Calculated properties

Sr2ZrSnO6 (space group No. 87), +1.5% biaxial strain in the (001) plane
functional: r2SCAN
lattice constant a: 5.829 Å
lattice constant c: 8.206 Å
density: 5.732 g/cm³
mean distance to the nearest neighbour: 2.181 Å
shortest distance from O to its first shell of neighbours: 2.038 Å
longest distance from O to its first shell of neighbours: 2.109 Å

HfPtSi2 (space group No. 31), +3% biaxial strain in the (100) plane, other dimensions held
functional: PET-OMat-S (machine-learned potential)
energy relative to the unstrained cell: 22.99 meV/atom
mean in-plane stress, positive in tension: 3.910 GPa

Ge3Bi2Se3Te3 (space group No. 12)
functional: optB88-vdW
density of states within about 0.4 eV of the Fermi level: 0.226 states/eV per atom

HfTi3Si2Ge2 (space group No. 6)
functional: r2SCAN
remark: doubtful: it includes the strain energy of another functional's geometry
formation energy: -0.69 eV/atom

SrNi2Ge2 (space group No. 139)
functional: PBEsol
density of states within about 0.2 eV of the Fermi level: 0.633 states/eV per atom
Drude plasma energy (mean over directions): 5.187 eV
Drude plasma energy (in the basal plane): 5.298 eV
Drude plasma energy (along c): 4.956 eV
resistivity times mean free path, ρλ (mean over directions): 9.943 10⁻¹⁶ Ω m²
resistivity times mean free path, ρλ (in the basal plane): 9.084 10⁻¹⁶ Ω m²

BaMnPd2 (space group No. 123), on the lattice of BaMnAu2
functional: PBE
net magnetic moment: 1.14 μB/atom

copper thiogallate (CuGaS2) (space group No. 156), -1.5% biaxial strain in the (0001) plane
functional: LDA
calculated band gap: 0.00 eV
observed: unstrained CuGaS2 (chalcopyrite, I-42d): band gap 2.4 eV (direct)

TaTiRu2Co2 (space group No. 44), -4.5% biaxial strain in the (010) plane
functional: SevenNet-l3i5 (machine-learned potential)
energy relative to the unstrained cell: 49.43 meV/atom
mean in-plane stress, positive in tension: -13.14 GPa